crystal	case	method	remark	log10 of an upper bound on the total one-step unimolecular decomposition rate by way of monomers in s⁻¹ (100 °C)	log10 of an upper bound on the total one-step unimolecular decomposition rate by way of monomers in s⁻¹ (200 °C)
gaseous ScBr3	10 Pa mixed with 100 Pa of N2	unimolecular rate theory on CCSD(T)//PBE0-D3(BJ)	the same calculation in ωB97M-V missed its lab check on main-group rates; the vapour is mostly oligomers, which may decompose faster; faster routes may be missing; the program warned about an electronic state	-57.1	-40.9